First-principles data

Formula	Symmetry	Method	Formation energy from the elements [eV per atom]
cesium lithium iron oxide Cs2LiFeO4	I-4, #82	r2SCAN+rVV10	-1.68
intermetallic Ni2Ga	P6_3/mmc, #194	r2SCAN	-0.30